First-principles data

Task: estimate the r²SCAN result for Rh5IrIn6 in P2/m.
Answer: density of states at the Fermi level with spin-orbit coupling 0.33 per eV per atom